Calculated properties

According to r²SCAN, gamma-nickel(II) orthosilicate (remark: doubtful) has a net magnetic moment of 0.57 μB/atom.